First-principles data

Task: estimate the r2SCAN+rVV10 on r2SCAN geometries result for cleavage through a sheet of Ca on Cu sites in the (111) plane of Cu in Fm-3m, no. 225 (4.52 Ca per nm² or 1 per 4 primitive cells of the plane, neutral cell, cut between atomic planes 2.06 Å apart) (remark: not checked against measurements).
Answer: Griffith work of fracture after relaxation (both fracture surfaces together) 1.668 J/m^2